Computed values

1. Ni5AuSn6 (R-3, #148): PBEsol density of states N(E) averaged over approximately E_F ± 0.4 eV 0.478 states/eV per atom
2. AlRhNiZn (Imm2): HSE06 density of states N(E) averaged over approximately E_F ± 0.4 eV 0.313 states/eV per atom
3. SrRu2SiAs (I4mm, #107): MS1 density of states N(E) averaged over approximately E_F ± 0.4 eV 0.457 states/eV per atom
4. LaLuScAg3 (I4/mmm, #139): HSE06 density of states N(E) averaged over approximately E_F ± 0.4 eV 0.681 states/eV per atom